DFT results

Rh₂Si₂Yb in I4/mmm, tetragonal was studied in PBE, where its calculated band gap equals 0.0 eV. Experimentally, it has a band gap of 0 eV (a metal, no gap).